First-principles data

compound, symmetry, case, functional, remark, result
Sn3WS6Se2, P3m1, -, rVV10, -, lowest zone-center optical phonon frequency (negative if imaginary) 14.93 cm-1
WAg₂Ni, P4/mmm, -, hybrid DFT (HSE06), -, lowest zone-center optical phonon frequency (negative if imaginary) 54.73 cm-1
YV₂Ga₂, I4/mmm, at 5 GPa, PET-OMat-S (machine-learned potential), without LO-TO splitting, maximum zone-center phonon frequency (no LO-TO splitting) 276 cm-1
La₃CuO₆, P2/m, -, DFT (r2SCAN), doubtful, electron band mass 2.07 mₑ
Sr₆Bi₃IBr₂, C2/m, +1.5% biaxial strain parallel to (001), DFT (PBEsol), -, theoretical E_gap 0.7 eV
Ta₂VN₃, P6₃/mmc, -, DFT (PBEsol), -, density of electronic states g(E) within roughly 0.4 eV on either side of the Fermi level 0.373 states/eV per atom; arithmetic mean of the Voigt and Reuss shear moduli 216.8 GPa; polycrystalline Young's modulus (Hill) 537.7 GPa; elastic constant C11 543.7 GPa; elastic constant C12 254.5 GPa; elastic constant C13 178.2 GPa
PNO, I212121, +1.6% uniaxial strain along [100], PBEsol+D3(BJ), -, strain energy Es 0.792 meV atom⁻¹; uniaxial stress (tension positive) 1.399 GPa
Ti₂AlSn, I4̄m2, -, DFT (r2SCAN), -, "density of electronic states g(E) within roughly 0.2 eV on either side of the Fermi level 0.612 states/eV per atom; avg. Fermi velocity vF 3.600 10⁵ m/s; ħω_p (directional average) 3.679 eV; bare in-plane plasma frequency ωp,ab 3.730 eV; ωp ∥ c 3.574 eV; ρ0λ averaged over transport directions 14.74 10⁻¹⁶ Ω m²"
zincblende MnTe, -, with the lattice vectors of MgTe, DFT (PBEsol), -, net magnetic moment μ 2.5 Bohr magnetons per atom
N₂O, Pnma, -, GW (G₀W₀@PBEsol), -, theoretical direct band gap 10.77 eV
Mn₃SnGe₂, P6/mmm, -, rSCAN, -, density of electronic states g(E) within roughly 0.2 eV on either side of the Fermi level 0.399 states/eV per atom; spin polarization near EF -25.79 %; maximum local spin moment 2.430 Bohr magnetons
Mg₂Al₃GaO₈, Cm, -, MACE-MPA-0 (machine-learned potential), -, E_form -2.8 eV atom⁻¹
LuGaNb₂O₈, Cm, -, DFT (PBEsol), -, εs 20
Cs₂AgBr, P4/mmm, -, DFT (r2SCAN), -, theoretical E_gap 1.0 eV
HfSnPtSe₆, R3, +2.4% biaxial strain parallel to (0001), HSE06+D3(BJ), -, volume 24 Å3/atom
O1-NiO2, P-3m1, +0.75% uniaxial strain along [1-100], rev-vdW-DF2, -, strain energy Es 0.486 meV atom⁻¹; uniaxial stress (tension positive) 2.318 GPa